We ran DFT (PBEsol) on TiSnS4 [P3m1] (+2% biaxial strain in the (0001) plane) and found that its calculated band gap is 0.3 eV.